Within SG4, rhombohedral BaTl$_2$MoWO$_8$ in R3m, rhombohedral (remark: doubtful: the cell and its end members may not have kept one structure) is found to have a BaTl$_2$Mo$_2$O$_8$–BaTl$_2$W$_2$O$_8$ mixing energy (R$\bar{3}$m endmembers as reference) of 0.137 meV/atom.